When the reaction N-H* + MoCl5 → N-MoCl4* + HCl at a full inhibitor layer of acetic acid (bound by AcOH + NH2* → C2H3O2* + NH3; 4.3 per nm²), less one molecule per cell, on a-Si3N4 with an areal density of 4.3 per nm² for NH2 and 4.3 per nm² for NH (1.16 nm² slab cell, gas phase at 10 Pa) is calculated with transition-state theory on optB88-vdW//r2SCAN+rVV10 (remark: not checked against measurements; a higher saddle may lie on the way; from a constrained structure, not a true saddle; its edge-sharing tetrahedra may be unusually reactive; one patch of a glass that a learned potential made; the slab has a lower form; with estimated vibrations), the activation energy for reaction out of the adsorbed state from the Arrhenius equation at 400 °C is 0.54 eV, the log10[k(400 °C)/s⁻¹] for the adsorbed precursor state reacting is 9.2 and the log10 of the reactive uptake coefficient at 400 °C is -0.2. We ran transition-state theory on rev-vdW-DF2//r2SCAN+rVV10 on the reaction HfCp2Cl2 → Hf(C5H5)2Cl* + Cl* (HfCp2Cl2 = dichlorobis(cyclopentadienyl)hafnium) on m-ZrO2(-111) hydroxylated with 4.5 bridging OH nm⁻² (1.33 nm² slab cell, gas phase at 10 Pa) (remark: this method missed its lab check on sticking probabilities; includes a rearrangement of the surface) and found that its activation energy for reaction out of the adsorbed state from the Arrhenius equation at 250 °C is 0.18 eV, its log10[k(250 °C)/s⁻¹] for the adsorbed precursor state reacting is 10.5 and its log10 of the forward turnover frequency in s⁻¹ at 250 °C, neglecting the reverse reaction is 4.1.